Simulation summary

r2SCAN+rVV10 run on otherwise hydrogen-saturated 2×1 silicon (001) surface, band of the rock of SiH2 bonded to Ge and Si (mixed with the rock of SiH3 bonded to Si; motion of the slab's own bonds; one mode per cell) at the reacting site after the step Si2H6(g) → Si2H5* + H* (at the two atoms of one dimer (bare Si and bare Ge)), 2.4 nm² per periodic cell (remark: not checked against measurements; this method's intensities are noisy on Si and Ge, and weak ones by twofold or more; the product may have lower forms; less sure, as it couples to atoms that were held) finished: IR intensity per cell with the field normal to the surface = 3.1 km/mol
PBEsol run on α-cristobalite SiO2(101) surface with 4.9 NH2/nm², band of the antisymmetric deformation of CH3 bonded to N (mixed with the antisymmetric deformation of CH3 bonded to C; 6 modes per cell) at the reacting site after the step N-H* + Hf(NEtMe)4 → N-Hf(NEtMe)3* + HNEtMe, 1.6 nm² per periodic cell (remark: not checked against measurements; one of several forms of this termination; the product may have lower forms) finished: IR intensity per cell with the field normal to the surface = 6.2 km/mol
r2SCAN+rVV10 run on NH2/NH-terminated β-Si3N4(0001) (6.0 NH2 nm⁻², 6.0 NH nm⁻²), band of the antisymmetric N-C stretch of CH3 bonded to N (mixed with the rock of CH3 bonded to N; one mode per cell) at the reacting site after the step N-H* + HfCp(NMe2)3 → N-Hf(C5H5)(NMe2)2* + HNMe2, 1.5 nm² per periodic cell (remark: not checked against measurements; the product may have lower forms) finished: IR intensity per cell with the field normal to the surface = 23 km/mol
PBEsol run on bare monoclinic HfO2(-111), band of the rock of CH3 bonded to Si (mixed with the antisymmetric Si-C stretch of CH3 bonded to Si; the 2nd highest in wavenumber of 3 such; 2 modes per cell) at the reacting site after the step SiMe3(NMe2) → SiMe3* + NMe2*, 1.3 nm² cell (remark: not checked against measurements; the product may have lower forms; rough, from few k-points) finished: integrated IR absorption intensity per cell, summed over both in-plane polarisations = 88 km/mol